HSE06 ΔSCF on r2SCAN+rVV10 geometries gives an Al atom (bonded to 3 C, and to O of the surface) of intact adsorbed Al(iPr)3 on hydroxylated α-cristobalite SiO₂(101) (single silanols, 4.9 OH/nm²) (0.61 nm⁻² coverage) (remark: not checked against measurements) a core-level Al 2p3/2 binding-energy shift (relative to Al bonded to 3 C in gaseous Al(iPr)3) of -1.35 eV.

r2SCAN ΔSCF on r2SCAN+rVV10 geometries gives an Al atom (bonded to O and 2 C, and to O of the surface) of intact adsorbed AlMe2(OiPr) on clean MgO(100) (0.71 nm⁻² coverage) (remark: not checked against measurements) an Al 2p3/2 BE shift from Al coordinated to O and 2 C in dimethylaluminum isopropoxide (DMAI) vapor of -2.16 eV, an initial-state part of the Al 2p3/2 shift (relative to Al bonded to O and 2 C in gaseous AlMe2(OiPr)) of -1.09 eV and a ΔBE_fs(Al 2p3/2) relative to Al bonded to O and 2 C in gas-phase AlMe2(OiPr) of -1.07 eV.

PBEsol ΔSCF on r2SCAN+rVV10 geometries gives a surface Al atom (bonded to 3 N and F; 1.8 Å below the adsorbate-free surface's top heavy atom; one of 2 alike) beside intact adsorbed H2S on partially F-terminated AlN(0001) (three F to every four top Al atoms) (1.00 nm⁻² coverage) (remark: its lab check passed, but had no case like this; the slab has an unscreened polarization field; the slab's own field lowers the top's lines by roughly 0.55 eV against the substrate's; a bond of the surface opens) an Al 2p3/2 core-level shift with respect to the substrate line of 0.85 eV.

HSE06 ΔSCF on r2SCAN+rVV10 geometries predicts that an Al atom (bonded to 3 Cl, and to Ge of the surface) of intact adsorbed AlCl3 on bare Si0.5Ge0.5(100), with buckled dimers (p(2×2)) (coverage 0.82 per nm²) (remark: not checked against measurements; one random arrangement of the alloy) has an aluminum 2p3/2 core-electron binding energy shift (ΔCEBE) from Al bonded to 3 Cl in gaseous AlCl₃ of -3.28 eV.

HSE06 ΔSCF on r2SCAN+rVV10 geometries gives an Al atom (in C2H6Al; bonded to 2 C, and to 2 O of the surface) of the adsorbed product of the step O-H* + AlMe3 → O-AlMe2* + CH4 on GaN(0001) with 75% OH and 25% H₂O on the top-layer Ga sites (0.95 nm⁻² coverage) (remark: not checked against measurements; the slab has an unscreened polarization field; the surface is metastable, as it has a lower form; the product may have lower forms) an Al 2p3/2 BE shift from Al bound to 3 C in gas-phase TMA of -1.05 eV.

r2SCAN ΔSCF on r2SCAN+rVV10 geometries predicts that a surface Al atom (bonded to 4 O; 3.0 Å below the adsorbate-free surface's top heavy atom) beside reacted ZrCp(NMe2)3 (turned into C11H24N3Zr (with H from the slab, on O)) on amorphous Al₂O₃ bearing 7.2 OH groups per square nanometer (0.45 nm⁻² coverage) (remark: its lab check passed, but had no case like this; one small patch, and a learned potential made the glass; the surface is metastable, as it has a lower form; other products may be lower) has an Al 2p3/2 core-level shift with respect to the substrate line of 0.18 eV, an Al 2p3/2 core-level shift excluding final-state screening, relative to the same line of the substrate of 0.07 eV and a screening component of the substrate-referenced aluminum 2p3/2 binding-energy shift of 0.11 eV.

PBEsol ΔSCF on r2SCAN+rVV10 geometries gives an Al atom (in C2H6Al; bonded to 2 C, and to 4 W of the surface) of the adsorbed product of the step AlHMe2 → AlMe2* + H* on bare (110)-oriented tungsten surface (0.88 nm⁻² coverage) (remark: not checked against measurements; the product may have lower forms) a core-level Al 2p3/2 binding-energy shift (relative to Al bonded to H and 2 C in gaseous AlHMe2, after adding the adsorbate-free surface's work function) of -2.56 eV.

r2SCAN ΔSCF on r2SCAN+rVV10 geometries predicts that an Al atom (in C4H10AlO; bonded to O and C, and to 2 O of the surface) of the adsorbed product of the step AlMe2(OiPr) → AlMe(OiPr)* + Me* on bare wurtzite ZnO(10-10) (coverage 0.75 per nm²) (remark: not checked against measurements; the product may have lower forms) has an Al 2p3/2 BE shift from Al coordinated to O and 2 C in dimethylaluminum isopropoxide (DMAI) vapor of -0.52 eV, an initial-state part of the Al 2p3/2 shift (relative to Al bonded to O and 2 C in gaseous AlMe2(OiPr)) of 0.84 eV and a ΔBE_fs(Al 2p3/2) relative to Al bonded to O and 2 C in gas-phase AlMe2(OiPr) of -1.36 eV.

CCSD(T) with a fixed core hole on r2SCAN+rVV10 geometries gives an Al atom (bonded to C and 2 Cl) of gaseous dichloro(methyl)aluminium (AlMeCl2) (free molecule) (remark: its lab check passed, but lacked some of these elements) an aluminum 2p3/2 core-electron binding energy shift (ΔCEBE) from Al bonded to 3 Cl in gaseous AlCl₃ of -1.07 eV.

PBEsol ΔSCF on r2SCAN+rVV10 geometries gives an Al atom (bonded to 3 Cl, and to O of the surface) of intact adsorbed AlCl3 on hydroxylated (001) surface of anatase TiO₂ with 4.7 terminal OH groups per nm² (0.78 nm⁻² coverage) (remark: not checked against measurements; the real surface's full reconstruction is left out) an aluminum 2p3/2 core-electron binding energy shift (ΔCEBE) from Al bonded to 3 Cl in gaseous AlCl₃ of -2.43 eV.

PBEsol ΔSCF on r2SCAN+rVV10 geometries predicts that an Al atom (in C2H6Al; bonded to 2 C, and to 3 Co of the surface) of the adsorbed product of the step AlHMe2 → AlMe2* + H* on bare (0001)-oriented cobalt surface (1.19 nm⁻² coverage) (remark: not checked against measurements; the product may have lower forms) has a core-level Al 2p3/2 binding-energy shift (relative to Al bonded to H and 2 C in gaseous AlHMe2, after adding the adsorbate-free surface's work function) of -2.37 eV.

r2SCAN ΔSCF on r2SCAN+rVV10 geometries predicts that an Al atom (in CH3Al; bonded to C, and to 3 Rh of the surface) of the adsorbed product of the step AlMe2* → AlMe* + Me* (earlier: AlMe3 monomer dissociates at its bond to Me) on bare (111)-oriented rhodium surface (1.01 nm⁻² coverage) (remark: not checked against measurements; the product may have lower forms) has a core-level Al 2p3/2 binding-energy shift (relative to Al bonded to 3 C in gaseous AlMe3, after adding the adsorbate-free surface's work function) of -2.06 eV, an initial-state part of the Al 2p3/2 shift (relative to Al bonded to 3 C in gaseous AlMe3, after adding the adsorbate-free surface's work function) of 1.41 eV and a final-state (screening) part of the Al 2p3/2 shift (relative to Al bonded to 3 C in gaseous AlMe3, after adding the adsorbate-free surface's work function) of -3.47 eV.